Calculated properties

Compound & Space group & Case & Method & Remark & Result \\
\hline
In7P3As4 & R3 & Sn substituting for As (site 2 of 2), 1 in 8 & LDA & doubtful: it includes the strain energy of another functional's geometry & substitution energy 1.4 eV \\
(001)-oriented rock-salt strontium sulfide surface & Fm-3m, No. 225 & 12.0 Å thin film & AM05 & - & conduction band minimum below the vacuum level 1.6 eV \\
hexagonal YAlCO & P63mc, No. 186 & Vac_C⁰, supercell size: 32 atoms & HSE06 & - & calculated maximum bandgap in the neighbourhood of the Fermi energy 0.914 eV; calculated ε(lowest unoccupied) − ε(highest occupied) 0.090 eV; net magnetic moment of the simulation cell (spin only) 0.000 μ_B; largest atomic spin magnetic moment 0.002 μ_B \\
MgZn3Ga2P2N8 & P1 & - & PET-OMAD-S+D3(BJ) (machine-learned potential) & - & volume 10 Å³ per atom \\
(101)-oriented tetragonal La3Ta2N6 surface & I4/mmm, No. 139 & 7.9 Å thin film & r2SCAN & - & average distance from each atom to its closest neighbor 2.103 Å; film thickness (nucleus to nucleus) 7.517 Å; min. internuclear distance 1.900 Å \\
(100)-oriented tetragonal SrNiSi3 surface & I4mm, No. 107 & 12.4 Å thin film & PBEsol & - & calculated energy gap 0.0 eV \\
hexagonal Ta2NbMoSe8 & P-6m2, No. 187 & - & r2SCAN+rVV10 & - & density of states within about 0.4 eV of the Fermi energy 0.514 states/eV per atom \\
ScPtGaAl & - & (110) slab, slab thickness of about 12 Å, surface indexed in the ordered cell & HSE12s & - & work function φ 3.4 eV \\
(010)-oriented orthorhombic Mg8Ag2In surface & Imm2, No. 44 & 7.1 Å thin film & HISS & - & density of states within about 0.2 eV of the Fermi energy 0.281 states/eV per atom \\
triclinic Ag5AuIn4Sb4 & P-1, No. 2 & - & vdW-DF-C09 & doubtful: it includes the strain energy of another functional's geometry & E_form 0.1 eV per atom \\
(110)-oriented tetragonal LaRhGe surface & I41md, No. 109 & 6.1 Å thin film & PBEsol & - & density of states within about 0.2 eV of the Fermi energy 0.779 states/eV per atom \\
(100)-oriented monoclinic Ni3GeSi2 surface & P21/m, No. 11 & 11.4 Å thin film & HSE06 & - & calculated energy gap 0.0 eV \\